hexagonal W₃Si₄O₈S₆ in P6̄2m was studied in DD-r2SCANH with spin-orbit coupling, where its difference between the lowest direct and fundamental band gaps (E_dir − Eg) in DD-r2SCANH equals 0.27 eV.
Within DD-r2SCANH with spin-orbit coupling, MoTe3O9 in P31c is found to have a difference between the lowest direct and fundamental band gaps (E_dir − Eg) in DD-r2SCANH of 0.07 eV.
cubic Rb₃ScB₂O₆ in Fd3̄m was studied in DD-r2SCANH with spin-orbit coupling, where its difference between the lowest direct and fundamental band gaps (E_dir − Eg) in DD-r2SCANH equals 0.00 eV.
InGa2P3 in I-4m2 was studied in DD-r2SCANH with spin-orbit coupling, where its difference between the lowest direct and fundamental band gaps (E_dir − Eg) in DD-r2SCANH equals 0.00 eV.
Na4OI2 in I4/mmm was studied in DD-r2SCANH with spin-orbit coupling, where its difference between the lowest direct and fundamental band gaps (E_dir − Eg) in DD-r2SCANH equals 0.00 eV.
Within DD-r2SCANH with spin-orbit coupling, triclinic Ta₉RhO₂₄ in P1 is found to have a difference between the lowest direct and fundamental band gaps (E_dir − Eg) in DD-r2SCANH of 0.02 eV.
rhombohedral Cu₃BO₃ in R3̄c was studied in DD-r2SCANH with spin-orbit coupling, where its difference between the lowest direct and fundamental band gaps (E_dir − Eg) in DD-r2SCANH equals 0.00 eV.
Within DD-r2SCANH with spin-orbit coupling, CuZn2GaS4 in I-4 is found to have a difference between the lowest direct and fundamental band gaps (E_dir − Eg) in DD-r2SCANH of 0.00 eV.
tetragonal MoNaSbO₄F₂ in P4̄2₁m was studied in DD-r2SCANH with spin-orbit coupling, where its difference between the lowest direct and fundamental band gaps (E_dir − Eg) in DD-r2SCANH equals 0.30 eV.
rhombohedral Ga₄CdON₄ in R3m was studied in DD-r2SCANH with spin-orbit coupling, where its difference between the lowest direct and fundamental band gaps (E_dir − Eg) in DD-r2SCANH equals 0.00 eV.
Within DD-r2SCANH with spin-orbit coupling, rhombohedral NbAlMg₂O₆ in R3 is found to have a difference between the lowest direct and fundamental band gaps (E_dir − Eg) in DD-r2SCANH of 0.23 eV.
Within DD-r2SCANH with spin-orbit coupling, monoclinic Al₂Ge₂O₇ in P2/m is found to have a difference between the lowest direct and fundamental band gaps (E_dir − Eg) in DD-r2SCANH of 0.00 eV.